Compound, Symmetry, Theory, Result
Gd2 O24 Sr21, "P2/m, no. 10", r2SCAN, B0 93 GPa
Al1 Cd1 Sb1 Te1, "R3m, no. 160", HSE06+D3, average volume per atom 31.3 Å³/atom
Mg1 Ni2 O4, "P2/m, no. 10", r2SCAN+U, B0 152 GPa
Ni2Zn3Sn, Fd-3m, r2SCAN+rVV10, density 8.36 g/cc; energy above the lowest-energy combination of other phases 131 meV/atom; cohesive energy of the solid 3.15 eV atom⁻¹; total density of states (TDOS) at EF 0.37 per eV per atom